Computed values

| Formula | Symmetry | System | Theory | Remark | Result |
|---|---|---|---|---|---|
| La3ONS2 | C2/m | - | r2SCAN meta-GGA | - | formation energy relative to the convex hull 4 meV atom⁻¹; E$_{coh}$ 6.27 eV/atom; crystallographic density D$_{x}$ 5.24 g/cc |
| monoclinic Cu$_{2}$SiS$_{3}$ | - | - | r2SCAN meta-GGA | - | hole polaron binding energy (Fröhlich model) 22 meV; electron Fröhlich polaron binding energy 11 meV |
| AuOF | R-3 | - | r2SCAN with spin–orbit coupling | The holes are so heavy that they may hop rather than move in bands, which the calculation assumes | Seebeck coefficient α at 900 K without doping -844 μV/K |
| SrGe$_{4}$O$_{9}$ | #150 | - | r2SCAN meta-GGA | - | thermal pressure coefficient along the a axis at 300 K 1.7 MPa/K; b-axis thermal pressure coefficient at 300 K 1.7 MPa/K; temperature derivative of thermal pressure in the c direction at 300 K 1.8 MPa/K |
| Sr$_{2}$NbN$_{3}$ | #15 | electron carriers | HSE06 with spin–orbit coupling | - | Seebeck coefficient (1e+18 cm⁻³ doping, 300 K) -702 μV/K; Seebeck coefficient (1e+19 cm⁻³ doping, 300 K) -504 μV/K; Seebeck coefficient (1e+20 cm⁻³ doping, 300 K) -307 μV/K; Seebeck coefficient (1e+21 cm⁻³ doping, 300 K) -114 μV/K |
| Ni$_{6}$O$_{7}$ | #2 | absolute temperature 300 K | r2SCAN+U | - | median mean free path of heat-carrying phonons 47 nm; median v$_{g}$ of heat-carrying phonons 3.7 km s⁻¹; median lifetime of heat-carrying phonons 12 ps |
| ZnO | P63mc | - | r2SCAN meta-GGA | without LO-TO splitting | highest phonon wavenumber at q = 0 (without LO–TO splitting) 563 cm⁻¹ |
| Sr4TeSe3 | P2/c | at 600 K | r2SCAN+rVV10 | - | phonon frequency at 50% of cumulative κ$_{lat}$ (grain size 100 nm) 59 cm⁻¹; phonon frequency at 90% of cumulative κ$_{lat}$ (grain size 100 nm) 101 cm⁻¹ |